DFT results

According to PBEsol ΔSCF on r2SCAN+rVV10 geometries, a Pt atom (bonded to 4 C, and to 3 Ru of the surface) of intact adsorbed Pt(MeCp)Me3 on (2×2)-O/Ru(0001) (0.25 ML, hcp hollow) (surface concentration Γ = 0.99 nm⁻²) (remark: not checked against measurements; partly dissociated, with a bond stretched by over 18%; less sure for a transition metal in a compound) has a core-level Pt 4f7/2 binding-energy shift (relative to Pt bonded to 8 C in gaseous Pt(MeCp)Me3, after adding the adsorbate-free surface's work function) of -1.32 eV.

At the PBEsol ΔSCF on r2SCAN+rVV10 geometries level, a Pt atom (bonded to 4 C, and to 2 Ru and Al of the surface) of intact adsorbed Pt(MeCp)Me3 on pristine RuAl(110) (surface concentration Γ = 1.00 nm⁻²) (remark: not checked against measurements; partly dissociated, with a bond stretched by over 18%; at best metastable, as a reacted form is lower; less sure for a transition metal in a compound) shows a core-level Pt 4f7/2 binding-energy shift (relative to Pt bonded to 8 C in gaseous Pt(MeCp)Me3, after adding the adsorbate-free surface's work function) of -1.72 eV.